Formula	Case	Method	Remark	Result
H-covered Ge(001)-2×1	reaction GeCl2(g) + H* → GeHCl2* (insertion in a surface bond) at a surface Ge atom, 2.56 nm² cell	r2SCAN+rVV10	not checked against measurements	binding energy before reaction (negative if bound) -0.74 eV; E_rxn (product vs. separated reactants) -1.17 eV
gas-phase reaction HfCl(OMe)3 → Hf(OMe)3 + Cl	-	a collision-limit estimate on ωB97M(2)//PBE0-D3(BJ)	not checked against measurements	log10 of the upper-bound first-order rate constant (s⁻¹) in the high-pressure limit at 200 °C -39.3; log10 of the upper-bound first-order rate constant (s⁻¹) in the high-pressure limit at 300 °C -29.3; log10 of the upper-bound first-order rate constant (s⁻¹) in the high-pressure limit at 400 °C -22.3
adsorbed atomic H on Si-terminated NbSi2(10-12) precovered with N(CH3)2 at 3.9 × 10¹⁴ cm⁻²	1.53 nm² cell	optB88-vdW//rev-vdW-DF2	the same calculation in rev-vdW-DF2 missed its lab check on clean surfaces	ΔEf (vs. H2(g)) -0.38 eV; coverage-induced change in adsorption energy from the clean surface (positive if weaker) 0.04 eV
gallium dangling bond back-bonded to three N atoms with an Br atom added, near the interface of Si3N4 on the polar faces of GaN	0.6 Å into the GaN from interface 1, the Ga face, (0001), of GaN against Si3N4	HSE06	one site in one model; the defect moves or rebonds away from this site; the site was built around H, so may be tight; a lower structure may be missing; the passivant also bonds to other atoms; not checked against measurements	energy released on binding a free Br atom with the Fermi level at the bottom of the GaN conduction band 1.05 eV